{"compound": "Ca2FeNbO6", "space_group": "No. 14", "method": "r2SCAN+U", "computed bandgap [eV]": 2.57}
{"compound": "CoIrKS3", "space_group": "No. 11", "method": "DFT (r2SCAN)", "VB1–VB2 splitting in the spin channel of the VBM [eV]": 0.10}
{"compound": "Ag3Mg7", "space_group": "No. 12", "method": "DFT (r2SCAN)", "bare Drude plasma energy [eV]": 6.45, "minimum unscreened ħω_p over polarizations [eV]": 6.19, "ħω of the lowest plasmon [eV]": 10.18, "Q_LSP (−ε′/ε″) at 633 nm": 1.5, "solar absorptance of an opaque sample [%]": 19, "visible transmittance T_vis at a film thickness of 10 nm [%]": 21}
{"compound": "YZr2As3", "space_group": "Immm", "method": "DFT (r2SCAN)", "real part of the dielectric constant at a wavelength of 633 nm": 5.2, "imaginary part of the dielectric function at 633 nm": 7.9}
{"compound": "Ni8PdSc3", "space_group": "No. 160", "method": "DFT (r2SCAN)", "Sc 3d PDOS at EF (states/eV/Sc atom)": 0.52, "Ni 3d PDOS at EF (states/eV/Ni atom)": 0.82, "Pd 4d PDOS at EF (states/eV/Pd atom)": 0.24}
{"compound": "PaPuO6", "space_group": "I4/m", "method": "r2SCAN shifted to the HSE06 gap", "computed onset energy in excess of the band gap Eg [eV]": 0.55, "photon energy at which the direct absorption coefficient reaches 10 μm⁻¹ [eV]": 3.46, "α at 589 nm (direct transitions only) [per μm]": 0.00, "maximum theoretical PV efficiency for a 0.5-micrometer-thick absorber (direct absorption only) [%]": 3.2}
{"compound": "LaMg5Sb4", "space_group": "P-3m1", "method": "r2SCAN+rVV10", "shear modulus of elasticity [GPa]": 20.5, "modulus of elasticity [GPa]": 54.0, "Poisson ratio": 0.32, "volumetric mass density [g/cm³]": 4.53, "K [GPa]": 49.7, "A^U": 0.23}
{"compound": "Ba2Mg15Al2", "space_group": "R-3m", "method": "DFT (r2SCAN)", "Al quadrupolar coupling magnitude [MHz]": 4.43, "highest NQR transition frequency for Al [MHz]": 1.33}
{"compound": "Fe3MnW2", "space_group": "No. 194", "method": "DFT (r2SCAN)", "R at λ = 450 nm [%]": 57, "R at λ = 550 nm [%]": 59, "R at λ = 633 nm [%]": 64, "R at λ = 650 nm [%]": 64}
{"compound": "CaGa2MgZn", "space_group": "No. 119", "method": "DFT (r2SCAN)", "shortest Ga–Ga distance [Å]": 2.46, "shortest Mg–Ga bond length [Å]": 2.67, "shortest Zn–Ga bond length [Å]": 2.67, "shortest Ca–Ga bond length [Å]": 3.24}
{"compound": "SnGe2F6", "space_group": "C2/c", "method": "r2SCAN+rVV10", "44 component of the elastic stiffness tensor in Voigt notation [GPa]": 8.3, "55 component of the elastic stiffness tensor in Voigt notation [GPa]": 5.6, "66 component of the elastic stiffness tensor in Voigt notation [GPa]": 1.8, "15 component of the elastic stiffness tensor in Voigt notation [GPa]": 3.7, "25 component of the elastic stiffness tensor in Voigt notation [GPa]": 1.8, "35 component of the elastic stiffness tensor in Voigt notation [GPa]": 4.2}
{"compound": "AlBr3CuI", "space_group": "No. 1", "method": "r2SCAN+rVV10", "electron occupation of the 3d subshell per copper atom": 9.9, "occupied Cu 3d band center relative to the valence band maximum [eV]": -0.56, "electron occupation of the 3p subshell per aluminum atom": 1.6, "electron occupation of the 5p subshell per iodine atom": 5.3, "occupied I 5p band center relative to the valence band maximum [eV]": -2.56, "electron occupation of the 4p subshell per bromine atom": 5.4}